When a Sc_{Si} center in quartz (SiO2) in P3_221 (charge 0, spin 1/2, about C1 symmetry, nucleus: O with 1 Si at 1.59 Å and 1 Sc at 1.91 Å, 2.94 Å from the atom with the most spin) is calculated with DD-PBE0 on HSE06 geometries (remark: HSE06, which gave the structure, may spread the hole too far), the isotropic part of the ¹⁷O hyperfine tensor is -7.78 MHz, the uniaxial hyperfine constant b of the oxygen-17 nucleus (A∥ = a + 2b) is -5.37 MHz and the spin density integrated over the atom's Voronoi cell is 0.029 electrons.
We ran PBEsol on HSE06 geometries on the (N_{O} + V_{O}) complex in monoclinic HfO2 (charge 0, spin 1/2, on the O site with 4 Hf at a mean 2.20 Å and the O site with 3 Hf at a mean 2.08 Å, about C1 symmetry, nucleus: O with 4 Hf at 2.15 to 2.28 Å, 6.05 Å from the atom with the most spin) and found that its isotropic part of the ¹⁷O hyperfine tensor is -11.1 MHz, its uniaxial hyperfine constant b of the oxygen-17 nucleus (A∥ = a + 2b) is -1.14 MHz, its oxygen-17 quadrupole coupling constant (QCC) is -0.92 MHz and its spin density integrated over the atom's Voronoi cell is 0.009 electrons.